Hf2V3Si (space group P63/mmc) by GGA-PBEsol → total magnetic moment per atom 0.00 μB/atom